V_O near the a-SiO2/β-Ga2O3(-201) interface, 1.2 Å into the β-Ga2O3 from interface 2, at a site bonded to 3 Ga + 1 Si
functional: TASK
remark: one site in one model; not converged with the cell's size; the same calculation in HSE06 missed its lab check
transition level above valence band of β-Ga2O3 (+2/0): 2.84 eV

O vacancy plus S close to the interface between amorphous Al2O3 and β-phase Ga2O3(-201), a-Al2O3 side of interface 1, d = 1.1 Å
functional: r²SCAN
remark: one site in one model; the glass itself may hold the carrier; the passivant doesn't stay bonded at the defect; includes a wider rearrangement of the stack; its depth differs with its charge; the same calculation in HSE06 missed its lab check
transition level above valence band of β-Ga2O3 (+6/+4): 0.87 eV